Computed values

With SOGGA, we obtain for a neutral Mg vacancy (site 1 of 5) in Mg14InBi in P4/mmm (32-atom cell, from the pure elements) an E_form of 0.82 eV. Calculations on neutral Au(Na) in ZrAu3NaTe4 in P-43m, No. 215 (36-atom cell, from the pure elements) with HSE06 hybrid DFT (remark: doubtful: it includes the strain energy of another functional's geometry) yield an E_form of 2.05 eV. Calculations on a neutral N interstitial in Hf2Ti2CN3 in R3m (32-atom cell, from the pure elements) with r2SCAN meta-GGA yield an E_form of 2.92 eV. Calculations on neutral V(Se) (3-fold site) in Cr4GeSe8 in F-43m, No. 216 (26-atom cell, from the pure elements) with DFT-LDA (remark: doubtful: it includes the strain energy of another functional's geometry) yield an E_form of 2.14 eV.